First-principles data

When Fe2Co2Cu5Au3 (Cm) (-1% biaxial strain in the (001) plane) is calculated with r2SCAN meta-GGA, the N(E) within ~0.4 eV of E_F is 0.526 states/eV per atom, the degree of spin polarisation around E_F is -48.78 %, the largest on-site spin moment is 3.154 μB, the E_strain is 0.868 meV per atom and the average in-plane stress (σ_xx + σ_yy)/2 (tensile > 0) is -1.024 GPa.

When rhombohedral BaCrF6 (R-3m) (FM) is calculated with DFT (PBEsol), the N(E) within ~0.4 eV of E_F is 0.507 states/eV per atom, the degree of spin polarisation around E_F is 100 % and the largest on-site spin moment is 1.902 μB.